{"compound": "clean MgO(100)", "system": "one impact of a neutral 50 eV Ar atom, incident along the normal, on a line that passes 0.62 Å from O at the top and 1.48 Å from Mg at the top, slab at 0 K", "method": "r2SCAN molecular dynamics", "remark": "one trajectory, not a mean", "greatest depth of the Ar (below the host's highest atom, negative above it) [Å]": 1.23, "closest approach of the projectile to any Mg atom [Å]": 1.66, "closest approach of the projectile to any O atom [Å]": 1.45, "greatest recoil energy of any of the slab's Mg atoms [eV]": 6.51, "greatest recoil energy of any of the slab's O atoms [eV]": 13.00}